β-BaF6Zr, (110)-oriented surface, 12.6 Å film by BEEF-vdW => calculated minimum direct band gap 6.385 eV
I3MnRb (#194) by HSE06 hybrid DFT => calculated width of the largest electronic gap close to E_F 3.801 eV, calculated energy gap between occupied and unoccupied states 3.801 eV, largest local spin magnetic moment μ_spin 4.522 μB
BaPb2F5I (P4/nmm), (100) surface, 12.0 Å film by DFT (PBEsol) => specific surface energy 0.48 J/m^2
ZrSn2S2Se4 (C2/m), sheet, 1 layer by rVV10 => energy of cleavage 0.36 J/m^2